DFT results

Si₂CGe (No. 115) by GGA-PBEsol → atomic volume 15 Å^3/atom
BaPbZr₂O₆ (No. 107) by GGA-PBEsol → formation energy from the elements -3.0 eV/atom